Calculated properties

formula & space group & method & remark & result \\
\hline
Pb$_2$MgMoO$_6$ & C2/m & r²SCAN & doubtful: it includes the strain energy of another functional's geometry & E$_f$ -2.03 eV atom⁻¹ \\
ordered Ga$_{0.5}$Al$_{0.5}$As$_{0.25}$Sb$_{0.75}$ & C2 & r²SCAN & - & lattice constant a 13.49 Å; length of lattice vector b 6.040 Å; unit-cell edge length c 6.039 Å; mass density 4.781 g cm⁻³; mean nearest-neighbour (NN) spacing 2.549 Å; conventional unit cell angle β 116.6 degrees \\